Computed values

1. CH3CH2I* → C2H5* + I* on ethylbenzene-precovered Mo(110) (1.7 molecules/nm²), 1.75 nm² cell, PhEt: ethylbenzene: harmonic transition-state theory on r2SCAN+rVV10//rev-vdW-DF2 (remark: the same calculation in rev-vdW-DF2 missed its lab check on clean surfaces' barriers; a structure isn't fully relaxed; the search may have missed a lower arrangement of the layer) log10 of the forward rate constant in s⁻¹ (200 °C) 12.9, log10 of the forward rate constant in s⁻¹ (300 °C) 12.9, log10 of the forward rate constant in s⁻¹ (400 °C) 13.0, log10 of the backward rate constant in s⁻¹ (300 °C, per site at unit coverages) -6.7
2. *CH3CH2C → *CH3CHC + *H over Rh(100): harmonic transition-state theory on optB88-vdW//rev-vdW-DF2 (remark: the same calculation in rev-vdW-DF2 missed its lab check on barriers) log10 of the forward rate constant in s⁻¹ (200 °C) 7.0, log10 of the forward rate constant in s⁻¹ (300 °C) 8.0, log10 of the forward rate constant in s⁻¹ (400 °C) 8.8, log10 of the backward rate constant in s⁻¹ (300 °C, per site at unit coverages) 7.6
3. reaction TaH(NH2)Cp2* → Ta(NH2)Cp2* + H* on N-terminated ε-TaN(10-11): harmonic transition-state theory on RPBE//rev-vdW-DF2 (remark: an adsorbate's ring lies on the surface, and has nearly left its metal) log10 of the forward rate constant in s⁻¹ (200 °C) 11.1, log10 of the forward rate constant in s⁻¹ (300 °C) 11.6, log10 of the forward rate constant in s⁻¹ (400 °C) 12.0
4. the reaction CH4* → CH3* + H* on Si-terminated CoSi2(111) precovered with 5.4 CH3 per nm², 1.12 nm² cell: harmonic transition-state theory on rev-vdW-DF2 (remark: this method missed its lab check on clean surfaces' barriers; the surface itself rearranges) log10 of the forward rate constant in s⁻¹ (200 °C) -3.1, log10 of the forward rate constant in s⁻¹ (300 °C) -0.8, log10 of the forward rate constant in s⁻¹ (400 °C) 0.8, log10 of the reaction probability per collision from the gas (300 °C, if the layer doesn't block it) -12.3
5. the reaction BH2OC(CH3)(CHC(CH3)(O))* → BHOC(CH3)(CHC(CH3)(O))* + H* on Ir(211): harmonic transition-state theory on r2SCAN+rVV10//rev-vdW-DF2 (remark: the same calculation in rev-vdW-DF2 missed its lab check on barriers; a bond is so stretched that an adsorbate may be little more than its pieces; a lower, chelated state may have been missed; the path may not begin at the reactant's pose; no saddle, as the path falls straight to the products) log10 of the forward rate constant in s⁻¹ (200 °C) 11.0, log10 of the forward rate constant in s⁻¹ (300 °C) 11.3, log10 of the forward rate constant in s⁻¹ (400 °C) 11.5
6. surface reaction Zr(C2H4)F3* → ZrF3* + C2H4* over Al-terminated D0_23-ZrAl3(110): harmonic transition-state theory on RPBE//rev-vdW-DF2 (remark: the saddle has no imaginary mode on a rigid slab) log10 of the forward rate constant in s⁻¹ (200 °C) 2.3, log10 of the forward rate constant in s⁻¹ (300 °C) 4.2, log10 of the forward rate constant in s⁻¹ (400 °C) 5.6, log10 of the backward rate constant in s⁻¹ (300 °C, per site at unit coverages) 6.0
7. the reaction C6H6* → cyclo[CCHCHCHCHCH]* + H* on Mo/Si-terminated tetragonal MoSi2(110): harmonic transition-state theory on rev-vdW-DF2 (remark: this method missed its lab check on barriers) log10 of the forward rate constant in s⁻¹ (200 °C) 6.0, log10 of the forward rate constant in s⁻¹ (300 °C) 7.0, log10 of the forward rate constant in s⁻¹ (400 °C) 7.6, log10 of the backward rate constant in s⁻¹ (300 °C, per site at unit coverages) 7.1, log10 of the reaction probability per collision from the gas (300 °C) -2.1
8. Al(CH2CHCH2)(C2H5)* dissociation to Al(CH2CHCH2)* + C2H5* on Ni2Al3(10-11)-Al: harmonic transition-state theory on r2SCAN+rVV10//rev-vdW-DF2 (remark: the same calculation in rev-vdW-DF2 missed its lab check on barriers; the saddle has no imaginary mode on a rigid slab; the barrier may be too low, as DFT didn't follow the whole path) log10 of the forward rate constant in s⁻¹ (200 °C) 3.2, log10 of the forward rate constant in s⁻¹ (300 °C) 5.1, log10 of the forward rate constant in s⁻¹ (400 °C) 6.4, log10 of the backward rate constant in s⁻¹ (300 °C, per site at unit coverages) 4.4
9. Hf(NH2)F2* + H* → Hf(NH2)F* + HF* on HfN(100) (Hf/N termination): harmonic transition-state theory on RPBE//rev-vdW-DF2 (remark: freeing the products takes more than this barrier; only an estimate, as no saddle converged; a reactant or product has no intact minimum) log10 of the forward rate constant in s⁻¹ (200 °C, per site at unit coverages) -17.4, log10 of the forward rate constant in s⁻¹ (300 °C, per site at unit coverages) -12.2, log10 of the forward rate constant in s⁻¹ (400 °C, per site at unit coverages) -8.5
10. elementary step cyclo[CH(SiCl3)CHCHCHCH]* → cyclo[CH(SiCl2)CHCHCHCH]* + Cl* on Si-terminated HfSi (210), axes b < c < a: harmonic transition-state theory on r2SCAN+rVV10//rev-vdW-DF2 (remark: the same calculation in rev-vdW-DF2 missed its lab check on barriers) log10 of the forward rate constant in s⁻¹ (200 °C) 7.3, log10 of the forward rate constant in s⁻¹ (300 °C) 8.0, log10 of the forward rate constant in s⁻¹ (400 °C) 8.6, log10 of the backward rate constant in s⁻¹ (300 °C, per site at unit coverages) -9.6, log10 of the reaction probability per collision from the gas (300 °C) -0.1
11. the reaction Al(CH3)3* → Al(CH3)2* + CH3* on Al/Ni-terminated NiAl(110) precovered with 2.1 PF3 per nm², 0.94 nm² cell: harmonic transition-state theory on RPBE//rev-vdW-DF2 (remark: may be too fast, as any rise to the separated fragments isn't counted; the reactant is unbound in this method, so this means little) log10 of the forward rate constant in s⁻¹ (200 °C) 9.7, log10 of the forward rate constant in s⁻¹ (300 °C) 10.1, log10 of the forward rate constant in s⁻¹ (400 °C) 10.5
12. splitting of SiH3CH3* into CH3* and SiH3* on the (010) face of NiSi terminated by nickel and silicon (b the shortest axis, c the longest): harmonic transition-state theory on RPBE//rev-vdW-DF2 log10 of the forward rate constant in s⁻¹ (200 °C) 1.1, log10 of the forward rate constant in s⁻¹ (300 °C) 3.1, log10 of the forward rate constant in s⁻¹ (400 °C) 4.5, log10 of the reaction probability per collision from the gas (300 °C) -12.1
13. CHCCCC(a) → CHCCC(a) + C(a), RuAl(110), Al/Ru termination: harmonic transition-state theory on r2SCAN+rVV10//rev-vdW-DF2 (remark: the same calculation in rev-vdW-DF2 missed its lab check on barriers; the slab's lower magnetic state isn't used) log10 of the forward rate constant in s⁻¹ (200 °C) 2.5, log10 of the forward rate constant in s⁻¹ (300 °C) 4.4, log10 of the forward rate constant in s⁻¹ (400 °C) 5.8, log10 of the backward rate constant in s⁻¹ (300 °C, per site at unit coverages) -0.9
14. the reaction H2* → 2 H* on Ru(10-15) precovered with 1.8 dmpd per nm², 1.69 nm² cell, dmpd: 2,4-dimethylpentadienyl: harmonic transition-state theory on optB88-vdW//rev-vdW-DF2 (remark: the same calculation in rev-vdW-DF2 missed its lab check on clean surfaces' barriers; an adsorbed state may be short-lived; it may split as it lands) log10 of the forward rate constant in s⁻¹ (200 °C) 13.0, log10 of the forward rate constant in s⁻¹ (300 °C) 13.0, log10 of the forward rate constant in s⁻¹ (400 °C) 13.0
15. decomposition of MoO2Br2* to MoOBr2* + O* over silicon-terminated Mo3Si(110) with preadsorbed hydrogen (14.8 atoms/nm²), 1.35 nm² cell: harmonic transition-state theory on RPBE//rev-vdW-DF2 (remark: the layer rearranges into a higher form than its reference, and a lower one may exist; the barrier may be too high, as the path starts above the reactants' lowest state; may be too fast, as any rise to the separated fragments isn't counted) log10 of the forward rate constant in s⁻¹ (200 °C) 1.9, log10 of the forward rate constant in s⁻¹ (300 °C) 3.9, log10 of the forward rate constant in s⁻¹ (400 °C) 5.3
16. NbBr5* → NbBr4* + Br* on Si-terminated NbSi2(10-12) with 13.7 Si/nm² preadsorbed, 1.53 nm² cell: harmonic transition-state theory on rev-vdW-DF2 (remark: this method missed its lab check on clean surfaces' barriers; the surface itself rearranges; the layer has a lower arrangement that the search missed; the barrier may be too high, as the path starts above the reactants' lowest state; may be too fast, as any rise to the separated fragments isn't counted) log10 of the forward rate constant in s⁻¹ (200 °C) 6.3, log10 of the forward rate constant in s⁻¹ (300 °C) 7.5, log10 of the forward rate constant in s⁻¹ (400 °C) 8.3
17. the reaction Cu(P(CH3)3)(Cp)* → Cu(cyclo[CCHCHCHCH])(P(CH3)3)* + H* on Al-terminated θ-CuAl2(001) precovered with 3.3 (Cp) per nm², 1.83 nm² cell: harmonic transition-state theory on optB88-vdW//rev-vdW-DF2 (remark: the same calculation in rev-vdW-DF2 missed its lab check on clean surfaces' barriers; the surface itself rearranges; the layer rearranges into a higher form than its reference, and a lower one may exist; the search may have missed a lower arrangement of the layer; may be too fast, as any rise to the separated fragments isn't counted) log10 of the forward rate constant in s⁻¹ (200 °C) 2.9, log10 of the forward rate constant in s⁻¹ (300 °C) 4.4, log10 of the forward rate constant in s⁻¹ (400 °C) 5.4
18. the reaction CH3CHC* → CH2CHC* + H* on Si-terminated Mo5Si3(110): harmonic transition-state theory on r2SCAN+rVV10//rev-vdW-DF2 (remark: the same calculation in rev-vdW-DF2 missed its lab check on barriers) log10 of the forward rate constant in s⁻¹ (200 °C) 1.3, log10 of the forward rate constant in s⁻¹ (300 °C) 3.3, log10 of the forward rate constant in s⁻¹ (400 °C) 4.8, log10 of the backward rate constant in s⁻¹ (300 °C, per site at unit coverages) 2.8
19. the reaction Ti(CH3)Cl3* → Ti(CH2)Cl3* + H* on Si-terminated C54-TiSi2(111) precovered with 3.7 N(CH3)2 per nm², 1.36 nm² cell: harmonic transition-state theory on optB88-vdW//rev-vdW-DF2 (remark: the same calculation in rev-vdW-DF2 missed its lab check on clean surfaces' barriers; the barrier may be far too high, as the path may not begin at the reactant's lowest pose; may be too fast, as any rise to the separated fragments isn't counted) log10 of the forward rate constant in s⁻¹ (200 °C) -3.2, log10 of the forward rate constant in s⁻¹ (300 °C) -0.8, log10 of the forward rate constant in s⁻¹ (400 °C) 1.0, log10 of the reaction probability per collision from the gas (300 °C, if the layer doesn't block it) -10.7
20. reaction H2* → 2 H* on Si-terminated PtSi(011) (axes b < a < c) precovered with 6.3 Cl per nm², 1.58 nm² cell: harmonic transition-state theory on optB88-vdW//rev-vdW-DF2 (remark: the same calculation in rev-vdW-DF2 missed its lab check on clean surfaces' barriers; the surface itself rearranges) log10 of the forward rate constant in s⁻¹ (200 °C) 2.1, log10 of the forward rate constant in s⁻¹ (300 °C) 3.3, log10 of the forward rate constant in s⁻¹ (400 °C) 4.2, log10 of the backward rate constant in s⁻¹ (300 °C, per site at unit coverages) 7.6, log10 of the reaction probability per collision from the gas (300 °C, if the layer doesn't block it) -7.6